r²SCAN shifted to the HSE06 gap run on LiGdCu₂F₈ (I222, orthorhombic) finished: direct optical absorption onset E_onset at 1 μm⁻¹ = 5.32 eV, calculated E_onset − E_g = 0.14 eV, direct optical absorption onset E_onset at 10 μm⁻¹ = 7.55 eV, 589 nm absorption coefficient due to k-conserving transitions = 0.00 per μm, η_max of an ideal 0.5 μm thick solar cell (direct transitions only) = 0.0 %
DFT-r2SCAN run on Sc2IrAgGa4 (Amm2) finished: shear modulus = 53.4 GPa, Young's modulus of elasticity = 139 GPa, Poisson's coefficient ν = 0.30, calculated density = 8.14 g/cm3, bulk modulus of elasticity = 117 GPa, universal elastic anisotropy index = 0.80
DFT-r2SCAN run on Y₂RhSe (Cmcm, orthorhombic) finished: E_form = -1.4 eV/atom
r²SCAN+rVV10 run on Na₃TlCl₆ (P3̄1c, trigonal) finished: E_form = -1.7 eV/atom
GW (G0W0@r²SCAN) run on Y₂MoO₆ (C2/c, monoclinic) finished: calculated band-gap energy = 4.2 eV
DFT-r2SCAN run on Ba₃Pd₈Ag (R3m, rhombohedral) finished: bare Drude plasma energy = 2.58 eV, lowest principal unscreened plasma frequency = 2.37 eV, first (lowest) plasmon energy = 8.72 eV, solar absorptance of an opaque sample = 51 %, luminous transmittance of a 10 nm thick film = 26 %, spectral extent of optical hyperbolicity = 0.00 eV
r²SCAN+U+rVV10 run on MnH₂I₂ (C2/m, monoclinic) finished: magnetic polarization J = 0.44 T
r²SCAN+rVV10 run on DyYS₂Br₂ (Pmm2, orthorhombic) finished: electron effective mass = 0.82 m0
DFT-r2SCAN run on Sr₄PdZn (C2/c, monoclinic) finished: magnetic polarization J = 0.022 T, spin polarization at the Fermi level = 6 %
r²SCAN+rVV10 run on InSbS₄ (P2/m, monoclinic) finished: ratio of bulk to shear moduli (K/G) = 1.62, longitudinal wave velocity = 3.79 km/s, shear sound velocity = 2.21 km/s, mean acoustic wave velocity = 2.45 km/s, Debye temperature = 256 K, minimum lattice contribution to the thermal conductivity = 0.56 W/m·K
r²SCAN+rVV10 run on AgCdScBr₆ (P3̄1c, trigonal) finished: magnitude of the Sc quadrupole coupling constant = 0.550 MHz, highest Sc NQR frequency = 0.118 MHz, V_zz(Br) = -18.6 ×10²¹ V/m², bromine electric field gradient (EFG) asymmetry parameter = 0.37, magnitude of the Br quadrupole coupling constant = 139 MHz, highest Br NQR frequency = 70.9 MHz
r²SCAN+U run on TlFe(CO₃)₂ (R3̄, rhombohedral) finished: average net Bader charge per Tl atom = 0.87 e, average net Bader charge per Fe atom = 2.04 e, average net Bader charge per C atom = 2.38 e, average net Bader charge per O atom = -1.28 e